{"compound": "tetragonal Bi2O2Se", "space_group": "#139", "system": "cleavage along the (001) plane, anti-ThCr2Si2-type structure, cut between atomic planes 1.81 Å apart, with Se outermost on one side and Bi on the other", "method": "r²SCAN", "traction (at a rigid opening of 0.15 Å) [GPa]": 4.88, "traction (at a rigid opening of 0.3 Å) [GPa]": 8.85, "traction (at a rigid opening of 0.45 Å) [GPa]": 11.9, "traction (at a rigid opening of 0.6 Å) [GPa]": 13.7, "traction (at a rigid opening of 0.8 Å) [GPa]": 14.9, "traction (at a rigid opening of 0.91 Å) [GPa]": 15.0}
{"compound": "hexagonal AlN", "space_group": "#186", "system": "(10-10) cleavage with Ge replacing Al atoms at the fracture plane, hexagonal wurtzite, germanium sheet concentration 1.62 atoms per nm² or 1 for every 4 primitive 2D cells, uncharged cell, split between atomic planes spaced 1.79 Å, each surface exposing both Al and N", "method": "r²SCAN", "traction (at a rigid opening of 0.25 Å) [GPa]": 33.4, "traction (at a rigid opening of 0.45 Å) [GPa]": 39.0, "traction (at a rigid opening of 0.65 Å) [GPa]": 37.2, "traction (at a rigid opening of 0.9 Å) [GPa]": 31.0, "traction (at a rigid opening of 1.4 Å) [GPa]": 17.3, "traction (at a rigid opening of 2.2 Å) [GPa]": 5.42}
{"compound": "cubic Cu", "space_group": "#225", "system": "cleavage fracture along a (100) sheet of O_i defects, 3.92 O atoms/nm² (1 per 4 primitive surface cells), charge-neutral supercell, cleaved between atomic layers 1.79 Å apart", "method": "r²SCAN", "traction (at a rigid opening of 2.2 Å) [GPa]": 3.06}
{"compound": "cubic NaCl", "space_group": "#225", "system": "cleavage along the (100) plane, separated between two adjacent mixed Na–Cl layers, originally 2.80 Å apart", "method": "r²SCAN", "traction (at a rigid opening of 1.05 Å) [GPa]": 1.98, "traction (at a rigid opening of 1.9 Å) [GPa]": 0.64, "traction (at a rigid opening of 2.6 Å) [GPa]": 0.19, "traction (at a rigid opening of 3.6 Å) [GPa]": 0.03}
{"compound": "Si", "space_group": "Fd-3m", "system": "cleavage through a sheet of P on Si sites in the (111) plane, 7.8 P per nm² or 1 per primitive cell of the plane, neutral cell, cut between atomic planes 2.36 Å apart", "method": "r²SCAN", "traction (at a rigid opening of 2.2 Å) [GPa]": 0.58}
{"compound": "cubic Mo", "space_group": "#229", "system": "cleavage along the (210) plane, cleaved between atomic layers spaced 0.70 Å apart", "method": "r²SCAN", "remark": "r2SCAN probably overstates the clean faces' magnetism", "traction (at a rigid opening of 1.4 Å) [GPa]": 26.5, "traction (at a rigid opening of 1.9 Å) [GPa]": 17.2, "traction (at a rigid opening of 2.6 Å) [GPa]": 8.82, "traction (at a rigid opening of 3.6 Å) [GPa]": 2.85}
{"compound": "cubic CoSi2", "space_group": "#225", "system": "(111) cleavage with Ta replacing Co atoms at the fracture plane, C1 fluorite type, Ta density 2.05 nm⁻² (1/4 planar primitive cells), cell kept neutral, split between atomic planes 1.53 Å apart, Si as the outermost layer on each side", "method": "r²SCAN", "traction (at a rigid opening of 0.25 Å) [GPa]": 25.6, "traction (at a rigid opening of 0.45 Å) [GPa]": 29.5, "traction (at a rigid opening of 0.65 Å) [GPa]": 26.8, "traction (at a rigid opening of 0.9 Å) [GPa]": 20.4, "traction (at a rigid opening of 1.4 Å) [GPa]": 8.45, "traction (at a rigid opening of 2.2 Å) [GPa]": 2.29}
{"compound": "cubic RuTi", "space_group": "#221", "system": "cleavage along the (110) plane, separated between two adjacent mixed Ru–Ti layers, originally 2.17 Å apart", "method": "r²SCAN", "traction (at a rigid opening of 0.15 Å) [GPa]": 18.0, "traction (at a rigid opening of 0.3 Å) [GPa]": 29.0, "traction (at a rigid opening of 0.45 Å) [GPa]": 34.8, "traction (at a rigid opening of 0.6 Å) [GPa]": 36.7, "traction (at a rigid opening of 0.8 Å) [GPa]": 35.2, "traction (at a rigid opening of 1.05 Å) [GPa]": 30.5}
{"compound": "hexagonal Pd2Si", "space_group": "#189", "system": "cleavage along the (10-10) plane, Fe2P prototype, cleavage between planes spaced 1.49 Å, asymmetric terminations: Pd and Si on one surface, Pd only on the other", "method": "r²SCAN", "traction (at a rigid opening of 0.15 Å) [GPa]": 13.4, "traction (at a rigid opening of 0.3 Å) [GPa]": 20.7, "traction (at a rigid opening of 0.45 Å) [GPa]": 23.9, "traction (at a rigid opening of 0.6 Å) [GPa]": 24.5, "traction (at a rigid opening of 0.8 Å) [GPa]": 22.9, "traction (at a rigid opening of 1.05 Å) [GPa]": 19.4}
{"compound": "hexagonal IrAl3", "space_group": "#194", "system": "cleavage along the (11-20) plane, Na3As-type, cleaved between atomic planes spaced 2.13 Å apart, both surfaces Ir/Al-terminated", "method": "r²SCAN", "traction (at a rigid opening of 0.15 Å) [GPa]": 14.3, "traction (at a rigid opening of 0.3 Å) [GPa]": 21.8, "traction (at a rigid opening of 0.45 Å) [GPa]": 24.9, "traction (at a rigid opening of 0.54 Å) [GPa]": 25.3, "traction (at a rigid opening of 0.6 Å) [GPa]": 25.1, "traction (at a rigid opening of 0.8 Å) [GPa]": 22.9}
{"compound": "tetragonal MoSi2", "space_group": "#139", "system": "(001) cleavage with Fe replacing Mo atoms at the fracture plane, C11b-type structure, Fe coverage 2.44 nm⁻² (1 per 4 in-plane primitive cells), neutral supercell, cut across a 1.33 Å interplanar gap, both faces Si-terminated", "method": "r²SCAN", "traction (at a rigid opening of 2.2 Å) [GPa]": 4.87}
{"compound": "rhombohedral Ga2O3", "space_group": "#167", "system": "cleavage along the (0001) plane, corundum phase, Ga termination on both faces, interlayer spacing 0.60 Å at the cleavage plane", "method": "r²SCAN", "traction (at a rigid opening of 0.15 Å) [GPa]": 21.7, "traction (at a rigid opening of 0.3 Å) [GPa]": 32.3, "traction (at a rigid opening of 0.45 Å) [GPa]": 37.9, "traction (at a rigid opening of 0.53 Å) [GPa]": 38.4, "traction (at a rigid opening of 0.6 Å) [GPa]": 38.1, "traction (at a rigid opening of 0.8 Å) [GPa]": 34.6}
{"compound": "hexagonal BN", "space_group": "#186", "system": "cleavage along the (10-10) plane, wurtzite-type, cleavage plane between layers spaced 1.47 Å apart, exposing boron and nitrogen on each face", "method": "r²SCAN", "traction (at a rigid opening of 1.05 Å) [GPa]": 38.6, "traction (at a rigid opening of 1.4 Å) [GPa]": 17.9, "traction (at a rigid opening of 1.9 Å) [GPa]": 6.53, "traction (at a rigid opening of 2.6 Å) [GPa]": 2.10, "traction (at a rigid opening of 3.6 Å) [GPa]": 0.52}
{"compound": "cubic Ir", "space_group": "#225", "system": "(111) cleavage with Ta replacing Ir atoms at the fracture plane, 3.91 Ta atoms/nm² (1 per 4 primitive surface cells), charge-neutral supercell, cleaved between atomic layers 2.22 Å apart", "method": "r²SCAN", "traction (at a rigid opening of 0.25 Å) [GPa]": 37.3, "traction (at a rigid opening of 0.45 Å) [GPa]": 43.5, "traction (at a rigid opening of 0.65 Å) [GPa]": 40.4, "traction (at a rigid opening of 0.9 Å) [GPa]": 32.3, "traction (at a rigid opening of 1.4 Å) [GPa]": 16.7, "traction (at a rigid opening of 2.2 Å) [GPa]": 4.70}
{"compound": "rhombohedral Bi", "space_group": "#166", "system": "cleavage along the (10-11) plane, structure type A7, atomic plane spacing at the cut: 2.01 Å", "method": "r²SCAN", "traction (at a rigid opening of 1.4 Å) [GPa]": 5.11, "traction (at a rigid opening of 1.9 Å) [GPa]": 3.23, "traction (at a rigid opening of 2.6 Å) [GPa]": 1.46, "traction (at a rigid opening of 3.6 Å) [GPa]": 0.33}
{"compound": "GaN", "space_group": "P63mc", "system": "cleavage through a sheet of Y on Ga sites in the (10-10) plane, wurtzite structure, 1.51 Y per nm² or 1 per 4 primitive cells of the plane, neutral cell, cut between atomic planes 1.84 Å apart, with Ga and N outermost on both sides", "method": "r²SCAN", "traction (at a rigid opening of 0.25 Å) [GPa]": 30.1, "traction (at a rigid opening of 0.45 Å) [GPa]": 34.9, "traction (at a rigid opening of 0.65 Å) [GPa]": 32.9, "traction (at a rigid opening of 0.9 Å) [GPa]": 26.8, "traction (at a rigid opening of 1.4 Å) [GPa]": 14.4, "traction (at a rigid opening of 2.2 Å) [GPa]": 4.46}